Simulation summary

We ran transition-state theory on optB88-vdW//r2SCAN+rVV10 on the reaction SiH4 → SiH3* + H* on clean silicon (100) surface with p(2×2) ordering of buckled dimers (at a gas pressure of 10 Pa, in a 1.18 nm² simulation cell) (remark: r2SCAN+rVV10 missed its lab check on sticking probabilities; a lower path may exist) and found that its log10 of the net rate per site in s⁻¹ at 150 °C, ignoring competing reactions is 1.9, its log10 of the net rate per site in s⁻¹ at 250 °C, ignoring competing reactions is 1.9, its log10 of the net rate per site in s⁻¹ at 350 °C, ignoring competing reactions is 1.9 and its log10 of the net rate per site in s⁻¹ at 450 °C, ignoring competing reactions is 1.9.
We ran transition-state theory on optB88-vdW//r2SCAN+rVV10 on the reaction C11H19O2* + H* → Hthd at a full inhibitor layer of 2,2,6,6-tetramethyl-3,5-heptanedione (enol) (bound by Hthd + OH* → C11H19O2* + H2O; 1.8 per nm²) on amorphous Al2O3 with 7.2 OH/nm² (slab cell with a surface area of 1.11 nm²) (remark: r2SCAN+rVV10 missed its lab check on layers' densities and losses; crowded by its periodic images; one patch of a glass that a learned potential made; the slab has a lower form) and found that its log10 of the net rate per site in s⁻¹ at 150 °C, ignoring competing reactions is -17.9, its log10 of the net rate per site in s⁻¹ at 250 °C, ignoring competing reactions is -10.9, its log10 of the net rate per site in s⁻¹ at 350 °C, ignoring competing reactions is -6.2 and its log10 of the net rate per site in s⁻¹ at 450 °C, ignoring competing reactions is -2.8.
We ran transition-state theory on optB88-vdW//r2SCAN+rVV10 on the reaction [C4H9O3P]H* + RuO4 → [C4H9O3P]ORuO2(OH)* at a full inhibitor layer of butylphosphonic acid (bound by BuPO3H2 + OH* → PC4H10O3* + H2O; 0.7 per nm²) on methylated amorphous SiO2 (a model of SiOCH), with 2.8 Si-CH3 and 1.4 OH per nm² (1.45 nm² cell, gas at 10 Pa) (remark: not checked against measurements; one patch of a glass that a learned potential made; the slab may have a lower form; with estimated vibrations) and found that its log10 of the net rate per site in s⁻¹ at 150 °C, ignoring competing reactions is -5.2, its log10 of the net rate per site in s⁻¹ at 250 °C, ignoring competing reactions is -4.0 and its log10 of the net rate per site in s⁻¹ at 350 °C, ignoring competing reactions is -3.5.
We ran transition-state theory on rev-vdW-DF2//r2SCAN+rVV10 on the reaction O-H* + Hf(MeCp)2Me(OMe) → O-Hf(MeCp)2(OMe)* + CH4 (Hf(MeCp)2Me(OMe) = methoxo(methyl)bis(methylcyclopentadienyl)hafnium) on amorphous Ta2O5 with 4.7 OH/nm² (at a gas pressure of 10 Pa, in a 1.27 nm² simulation cell) (remark: this method missed its lab check on sticking probabilities; one patch of a glass that a learned potential made; the adsorbed molecule has a nearly broken bond; the slab has a lower form) and found that its log10 of the net rate per site in s⁻¹ at 150 °C, ignoring competing reactions is 4.1, its log10 of the net rate per site in s⁻¹ at 250 °C, ignoring competing reactions is 4.0, its log10 of the net rate per site in s⁻¹ at 350 °C, ignoring competing reactions is 3.3 and its log10 of the net rate per site in s⁻¹ at 450 °C, ignoring competing reactions is 2.2.